| compound | case | theory | remark | IP [eV] |
|---|---|---|---|---|
| InSiTe₃ | sheet | DFT-LDA | - | 5.36 |
| Pb2SeTe | sheet | GGA-PBEsol | doubtful | 4.45 |
| SnMoS4 | sheet, +0.8% biaxial strain in its plane | DFT-LDA | - | 6.19 |
| GeBiSbTe₄ | sheet, biaxial strain ε∥ = +1.2% | DFT-LDA | doubtful | 5.43 |
| Sn2SSe | sheet | r2SCAN meta-GGA | doubtful: it relaxed to a cell whose proportions differ from the given one's by over 8% | 4.85 |
| tin disulfide | sheet, biaxial strain ε∥ = +2% | GGA-PBEsol | - | 6.90 |
| indium monoselenide | sheet, +0.8% uniaxial strain along the shortest lattice vector | vdW-DF-C09 | - | 5.86 |
| Sn2SeTe | sheet | r2SCAN meta-GGA | - | 4.01 |
| CdSn₅O₆ | sheet, biaxial strain ε∥ = +0.8% | r2SCAN meta-GGA | doubtful | 5.00 |
| In₃GaTe₄ | sheet, -1.5% uniaxial strain along the shortest lattice vector | HSE06@PBE | - | 5.74 |
| USbAsO₆ | sheet, biaxial strain ε∥ = +2% | r2SCAN+D3(BJ)+SOC | doubtful | 6.55 |
| InB₃N₂P₂ | sheet | HSE06 hybrid DFT | doubtful | 5.45 |